Simulation summary

When rhombohedral GaIr$_2$Li$_6$ (space group R$\bar{3}$m) is calculated with r2SCAN meta-GGA, the real part of the dielectric function at 633 nm is -5.7 and the ε$_2$ at 633 nm is 17.
When layered double perovskite CdCs$_4$Sb$_2$Cl$_{12}$ is calculated with r2SCAN+rVV10, the K/μ is 1.98, the v$_l$ is 2.91 km s⁻¹, the v$_t$ is 1.60 km s⁻¹, the average acoustic velocity is 1.78 km s⁻¹, the T$_{Debye}$ is 168 K and the minimum lattice thermal conductivity κ$_{min}$ is 0.34 W m-1 K-1.
When monoclinic Pd$_2$NiLa$_3$ (space group P2$_1$/m) is calculated with r2SCAN meta-GGA, the real part of the dielectric function at 633 nm is -3.2 and the ε$_2$ at 633 nm is 20.
When YZr2Fe9 (space group R-3m) is calculated with r2SCAN meta-GGA, the principal EFG component V$_{zz}$ at the Y site is 5.03 ×10²¹ V/m², the (V$_{xx}$ − V$_{yy}$)/V$_{zz}$ at the Y site is 0.00, the principal EFG component V$_{zz}$ at the Zr site is 1.51 ×10²¹ V/m², the (V$_{xx}$ − V$_{yy}$)/V$_{zz}$ at the Zr site is 0.00, the size of the Zr NMR quadrupolar coupling C$_Q$ is 6.43 MHz and the position of the highest-frequency peak in the zirconium NQR spectrum is 1.93 MHz.